AuBr$_{2}$I$_{2}$K (P2$_{1}$/c, no. 14) by r²SCAN+rVV10 -> quadrupole coupling size (I) 1359 MHz, highest NQR line (I) 407 MHz, field gradient Vzz (Br) 56.8 ×10²¹ V/m², field gradient's asymmetry (Br) 0.08, quadrupole coupling size (Br) 424 MHz, highest NQR line (Br) 212 MHz
Ge$_{3}$InLa$_{2}$Pt$_{4}$ (P$\bar{4}$m2, no. 115) by DFT (r2SCAN) -> quadrupole coupling size (In) 182 MHz, highest NQR line (In) 30.3 MHz
Rb$_{2}$CrCl$_{5}$·H$_{2}$O (Pnma, no. 62) by r²SCAN+U -> quadrupole coupling size (Cr) 4.80 MHz, highest NQR line (Cr) 2.40 MHz, field gradient Vzz (O) -15.2 ×10²¹ V/m², field gradient's asymmetry (O) 0.57, quadrupole coupling size (O) 9.40 MHz, highest NQR line (O) 2.67 MHz
CoKO$_{4}$Sn (P2/m, no. 10) by r²SCAN+U -> quadrupole coupling size (Co) 28.2 MHz, highest NQR line (Co) 5.41 MHz, field gradient Vzz (Sn) 9.80 ×10²¹ V/m², field gradient's asymmetry (Sn) 0.42
Al$_{3}$PdY$_{10}$ (P6$_{3}$/mmc, no. 194) by DFT (r2SCAN) -> quadrupole coupling size (Al) 5.06 MHz, highest NQR line (Al) 1.41 MHz
Ti2TaW2Mo4 (C2/m) by DFT (r2SCAN) -> quadrupole coupling size (Ta) 229 MHz, highest NQR line (Ta) 47.6 MHz, field gradient Vzz (W) 6.66 ×10²¹ V/m², field gradient's asymmetry (W) 0.33
C$_{12}$H$_{10}$CuN$_{6}$S$_{2}$ (C2/c, no. 15) by r²SCAN+rVV10 -> quadrupole coupling size (S) 34.9 MHz, highest NQR line (S) 17.4 MHz
N$_{2}$SbSe$_{2}$ (C2/m, no. 12) by r²SCAN+rVV10 -> quadrupole coupling size (N) 5.65 MHz, highest NQR line (N) 4.25 MHz
BaCoIn$_{6}$ (P4/mmm, no. 123) by DFT (r2SCAN) -> quadrupole coupling size (Co) 65.3 MHz, highest NQR line (Co) 14.0 MHz
LaSn$_{2}$Sr (P4/mmm, no. 123) by DFT (r2SCAN) -> quadrupole coupling size (La) 27.7 MHz, highest NQR line (La) 5.93 MHz, field gradient Vzz (Sn) -23.1 ×10²¹ V/m², field gradient's asymmetry (Sn) 0.00
AlB$_{2}$MnO$_{8}$Pb$_{2}$ (P2$_{1}$/c, no. 14) by r²SCAN+U -> quadrupole coupling size (B) 2.50 MHz, highest NQR line (B) 1.26 MHz
GeNi$_{2}$Zr$_{2}$ (P4/mbm, no. 127) by DFT (r2SCAN) -> quadrupole coupling size (Ni) 16.5 MHz, highest NQR line (Ni) 8.69 MHz, field gradient Vzz (Ge) 5.02 ×10²¹ V/m², field gradient's asymmetry (Ge) 0.00, quadrupole coupling size (Ge) 23.8 MHz, highest NQR line (Ge) 3.96 MHz